crystal & case & functional & mean bond length from Zn to the ligand's S [Å] & mean bond length from Zn to water [Å] & number of hydrogen bonds donated to the outer waters & number of hydrogen bonds accepted from the outer waters \\
\hline
water-solvated [Zn(S$_{2}$O$_{3}$)(H$_{2}$O)$_{5}$] complex & octahedral, singlet, ligand bound by 1 S; ligand, in any protonation state: thiosulfate & B3LYP-D4/C-PCM with 12 explicit outer waters & 2.455 & 2.176 & 8 & 6 \\
[Zn(CH$_{4}$N$_{2}$S)(H$_{2}$O)$_{5}$]2+ cation in aqueous media & octahedral, singlet, ligand bound by 1 S; ligand, in any protonation state: thiourea & B3LYP-D4/C-PCM with 12 explicit outer waters & 2.501 & 2.163 & 9 & 3 \\